Simulation summary

La3SbBiAs (C2/c, No. 15), external pressure of 0.5 GPa / PET-MAD-S 1.6 (machine-learned potential) (remark: without LO-TO splitting) / highest optical phonon frequency at Γ 140 cm^-1
CoCu2Sn2 (P3m1, No. 156), external pressure of 16 GPa / DFT (PBEsol) (remark: without LO-TO splitting) / highest optical phonon frequency at Γ 276 cm^-1
HfTi2S6 (P-31m, No. 162) / vdW-DF-C09 (remark: without LO-TO splitting) / highest optical phonon frequency at Γ 351 cm^-1
BeZnGe2As4 (I-4, No. 82), +1% strain along the [110] axis, no transverse cell relaxation / SevenNet-l3i5+D3(BJ) (machine-learned potential) (remark: without LO-TO splitting) / highest optical phonon frequency at Γ 506 cm^-1
Sr2CuO3 (Immm, No. 71) / HSE06 hybrid DFT (remark: without LO-TO splitting) / highest optical phonon frequency at Γ 516 cm^-1
Ir2PtNi (I-4m2, No. 119) / HSE06 hybrid DFT (remark: without LO-TO splitting) / highest optical phonon frequency at Γ 237 cm^-1
TaNbAu (P4/nmm) / DFT (PBEsol) (remark: without LO-TO splitting) / highest optical phonon frequency at Γ 248 cm^-1
CoCu2In2 (P3m1), at 16 GPa / r2SCAN meta-GGA (remark: doubtful; without LO-TO splitting) / highest optical phonon frequency at Γ 259 cm^-1
Ti2Ni3Al (P4/mmm, No. 123), same cell size and shape as Ti2Ru3Al / DFT (PBEsol) (remark: without LO-TO splitting) / highest optical phonon frequency at Γ 280 cm^-1
GeB2ZrS3O3 (P1) / HSE06 hybrid DFT (remark: without LO-TO splitting) / highest optical phonon frequency at Γ 1333 cm^-1
Nb3Au2 (I4/mmm), +2.4% biaxial strain in the (001) plane, other dimensions held / HSE06 hybrid DFT (remark: without LO-TO splitting) / highest optical phonon frequency at Γ 241 cm^-1
Ti2ZnN (P63/mmc, No. 194), -1.2% [1-100] uniaxial strain / MACE-MPA-0 (machine-learned potential) (remark: without LO-TO splitting) / highest optical phonon frequency at Γ 494 cm^-1
MgZn4Se5 (I-4m2), on the lattice of MgZn4S5 / DFT (PBEsol) (remark: without LO-TO splitting) / highest optical phonon frequency at Γ 401 cm^-1
RhGeO4 (Cmmm), +2% uniaxial strain along [010], other dimensions held / HSE06 hybrid DFT (remark: without LO-TO splitting) / highest optical phonon frequency at Γ 799 cm^-1
LaOF (F-43m, No. 216) / DFT (PBEsol) (remark: without LO-TO splitting) / highest optical phonon frequency at Γ 358 cm^-1
Al2PAs (P-4m2, No. 115), external pressure of 2 GPa / r2SCAN meta-GGA (remark: without LO-TO splitting) / highest optical phonon frequency at Γ 432 cm^-1